{"compound": "C4GaTi3", "space_group": "Pm-3m", "method": "linear response in r2SCAN", "electron-phonon coupling strength": 0.41}
{"compound": "SrAg4Cd", "space_group": "P-6m2", "method": "PBEsol", "magnetization M [μB per atom]": 0.00}
{"compound": "CInSc2", "space_group": "P63/mmc", "method": "r2SCAN+rVV10", "shear modulus G [GPa]": 63, "Young's modulus (Y) [GPa]": 154}
{"compound": "L12 ScGa3", "space_group": "Pm-3m", "method": "r2SCAN", "300 K resistivity of 8-nm-wide square nanowires from r2SCAN, corrected for spin-orbit interaction where applicable [uOhm cm]": 25.3, "τ_Drude(300 K) [fs]": 7.61, "ρ_ph(77 K) from Ziman's formula (r2SCAN, with any SOC correction) [uOhm cm]": 1.93, "r2SCAN plasma frequency [eV]": 7.13, "phonon-limited TCR at 300 K (r2SCAN, including any SOC correction) [% per K]": 0.364, "resistivity along the most resistive direction divided by that along the least resistive (r²SCAN, any spin-orbit correction included)": 1.00}
{"compound": "FeGa2O4", "space_group": "Imma", "method": "r2SCAN+U", "density [g cm⁻³]": 5.90, "ΔE vs. competing phases [meV atom⁻¹]": 17}
{"compound": "AsTe3Y4", "space_group": "Cmmm", "method": "r2SCAN, from the Fermi surface", "average plasma frequency ω_p [eV]": 3.13}
{"compound": "GaMg2Pt2", "space_group": "Immm", "method": "r2SCAN", "transport spin polarisation P_t (negative for minority spin) [%]": 0.00, "minimum plasma frequency over all directions [eV]": 5.06, "highest Drude plasma frequency along any direction [eV]": 8.62, "resistivity scaling figure of merit ρ_0 × λ [10⁻¹⁶ Ω m²]": 11.5, "ρ_0λ along the optimal transport axis [10⁻¹⁶ Ω m²]": 7.3, "(ρλ)_max (worst axis) [10⁻¹⁶ Ω m²]": 19.4}
{"compound": "(010) AlSSm2 surface", "space_group": "Cmcm", "method": "r2SCAN", "E_surf [J m⁻²]": 0.77}